DFT results

Compound; Case; Method; Remark; Change in ionization potential relative to the bare film (from the bulk VBM, averaged over both surfaces) [eV]
t-ZrO2 (110) slab in vacuum (P42/nmc, 6 cation layers); indices for (a, b, c) = (3.6, 3.6, 5.2) Å, 3 H2O(ads) per 26 Å² on each side; r²SCAN+rVV10; "not checked against measurements; the bare film is only metastable; some molecules are loosely bound and turn easily; sensitive to the arrangement of H"; -1.91